Simulation summary

At the WC level, the (111) surface plane of MgGa₃ (Pm3̄m) (7.2 Å film) (remark: doubtful: the k-mesh, or the interpolation on it, may be too coarse) shows a mean density of states in a window of roughly ±0.2 eV centred on EF of 0.490 states/eV per atom.

According to HLE17, NaCuC₂ (P4/mmm) has a calculated direct gap Eg,dir of 2.406 eV.

At the TPSS level, a neutral nitrogen-site vacancy (next to 3 Al and 1 Ga) in Ga₂AlN₂P (P3m1) (24-atom cell, from the pure elements) (remark: doubtful: it includes the strain energy of another functional's geometry) shows a formation energy of 4.12 eV.

At the GFN1-xTB (tight binding) level, Si₃CGe₂ (P3m1) shows a mean density of states in a window of roughly ±0.4 eV centred on EF of 0.105 states/eV per atom.

At the DFT-r2SCAN level, a (100) film of Fe4Pd4Ni5 (about 9 Å thick (on the ordered crystal's own axes), with Pt for the outermost Fe) shows a magnetic moment per atom of 1.18 μ_B/atom.

At the MACE-MPA-0 (machine-learned potential) level, Sr₄Cd₂BiSb₃ (Cm) shows a Hill shear modulus of 15.27 GPa, a Hill Young's modulus EH of 38.46 GPa, a highest Gamma-point phonon wavenumber of the calculated cell of 140.3 cm-1, a ΔH_mix relative to Sr₂CdSb₂ (Cmc21) and Sr₂CdBi₂ (Cmc21) of -0.154 meV atom⁻¹, a ν_VRH of 0.260 and a speed of sound (longitudinal, polycrystalline) of 2.901 km s⁻¹.

According to r2SCAN+rVV10, a neutral Cl-on-Br antisite (site 1 of 2) in ReCl2Br2 (Immm) (30-atom cell, from the pure elements) (remark: doubtful: it includes the strain energy of another functional's geometry) has a formation energy of -0.27 eV.

At the DFT-HSE06 level, the (100) surface plane of Nb₂Ti₃C₅ (C2/m) (8.9 Å film) shows an E_vac − EF of 3.94 eV.

According to DFT-PBEsol, a zinc substitutional on magnesium (13-fold site) in Mg₆RhAg (C2/m) (1 in 24) has a mean density of states in a window of roughly ±0.4 eV centred on EF of 0.341 states/eV per atom.

According to DFT-r2SCAN, a magnesium substitutional on lithium in LiBaOH (P4/nmm) (1 in 8) (remark: doubtful) has a net spin magnetic moment per cell of 0.120 μ_B and a maximum local spin moment of 0.004 μ_B.

According to PBEsol+DMFT, La₄Ni₄Ge₂AsP (Imm2) has a maximum long-time d-shell magnetic moment in the paramagnetic phase of 0.074 μ_B, a maximum equal-time d-shell moment of 1.009 μ_B and a quasiparticle mass enhancement 1/Z of 1.212.

According to DFT-HSE06, Ge substituting for As (site 3 of 3) in Ga8P5As3 (P1) (1 in 6) has a calculated largest gap near EF of 1.486 eV and a calculated energy gap between occupied and unoccupied states of 0.000 eV.

According to MACE-MPA-0 (machine-learned potential), the (100) surface plane of LaRhNiSi₂ (P4/nmm) (8.2 Å film) has a surface energy σ of 1.32 J/m2.

According to r2SCAN+D3(BJ)-ATM, Ti₂IrRh (Cmcm) (remark: doubtful: it includes the strain energy of another functional's geometry) has a formation energy of -0.90 eV atom⁻¹.

According to DFT-PBEsol, Mg₂Cu₂HfSiO₈ (C2/m) has a mean density of states in a window of roughly ±0.4 eV centred on EF of 0.488 states/eV per atom, a spin polarization around the Fermi energy of -65.67 % and a maximum local spin moment of 0.588 μ_B.

According to LDA (VWN), Mg₄N₂HF (Imma) (remark: doubtful: it includes the strain energy of another functional's geometry) has a ΔH_mix relative to Mg₂NF (Fd3̄m) and Mg₂NH (Fd3̄m) of 4.501 meV atom⁻¹.

According to DFT-PBEsol, a neutral manganese-site vacancy in TaMnIr₂ (P4/mmm) (32-atom cell) has a mean outward relaxation of the nearest neighbours around the defect of -0.017 Å and a maximum host-atom displacement Δr_max of 0.083 Å.

According to rev-vdW-DF2, the (112̄0) surface plane of Hf₃TiP₄ (P3m1) (5.4 Å film) has a calculated bandgap of 0.00 eV.

According to DFT-PBEsol, the (112̄0) surface plane of HfZrCN (P3m1) (6.4 Å film) has a surface energy σ of 3.07 J/m2.

According to BLYP, TaNb₅W₄Mo₂ (I4mm) has a mean density of states in a window of roughly ±0.4 eV centred on EF of 0.701 states/eV per atom.

According to DFT-HSE06, Ti₂InN (R3̄m) has a mean density of states in a window of roughly ±0.2 eV centred on EF of 0.400 states/eV per atom and an average vF of 3.502 10⁵ m/s.

At the rMS-RPBEl level, Mg₅Pd (P4/mmm) shows a mean density of states in a window of roughly ±0.4 eV centred on EF of 0.362 states/eV per atom.

At the HSEsol level, NbIr8 (I4/mmm) shows a mean density of states in a window of roughly ±0.4 eV centred on EF of 0.701 states/eV per atom.

According to rev-vdW-DF2, Ca₄BiTe₂Br (I4/mmm) has a direction-averaged hole mass mh (harmonic mean) of 0.414 m₀.